Calculated properties

DFT-r2SCAN gives Sn7Ge4Si in P3m1 a N(E) within ~0.4 eV of EF of 0.094 states/eV per atom.

DFT-HSE06 gives GaAl5N3As3 in P3m1 (on the lattice of GaAl5N3P3) a N(E) within ~0.4 eV of EF of 0.045 states/eV per atom.